Task: estimate the DFT (r2SCAN) result for the (001) facet of Sn2Ti6O (space group #139).
Answer: γ_surf 1.49 J/m^2

Q: What does r2SCAN+U give for the (001) facet of Re2Cr2LiF15 (space group #15)?
A: The γ_surf is 0.57 J/m^2.

Q: What does DFT (r2SCAN) give for the (101) surface of CsK2LiGe3Si (space group Pnma) (remark: may be polar)?
A: The γ_surf is 0.33 J/m^2.

Task: estimate the DFT (r2SCAN) result for the (101) facet of Cu4BaK2F16 (space group #89) (remark: may be polar).
Answer: γ_surf 0.30 J/m^2

Task: estimate the DFT (r2SCAN) result for the (10-2) surface of Zr3NbMo4N8 (space group Pm).
Answer: γ_surf 2.10 J/m^2

Q: What does DFT (r2SCAN) give for the (010) facet of Ru3Tc (space group #59)?
A: The γ_surf is 2.76 J/m^2.

Task: estimate the DFT (r2SCAN) result for the (130) surface of Mn2CrTeS2 (space group Ibam).
Answer: γ_surf 0.58 J/m^2

Task: estimate the DFT (r2SCAN) result for the (01-12) facet of Sc2C3N6 (space group #167).
Answer: γ_surf 0.55 J/m^2

Q: What does DFT (r2SCAN) give for the (11-1) facet of double perovskite RuErSr2O6?
A: The γ_surf is 1.23 J/m^2.

Q: What does r2SCAN+rVV10 give for the (20-21) surface of Cr3TeSe2 (space group P63/mmc)?
A: The γ_surf is 0.73 J/m^2.

Q: What does DFT (r2SCAN) give for the (101) facet of TcGaLaO5 (space group #55)?
A: The γ_surf is 1.50 J/m^2.

Q: What does r2SCAN+rVV10 give for the (0001) surface of 1T-ZrS2 (space group P-3m1)?
A: The γ_surf is 0.16 J/m^2.